Q: What does PBEsol give for MgZn2F6 [P42/mnm]?
A: The density is 4.35 g/cm³.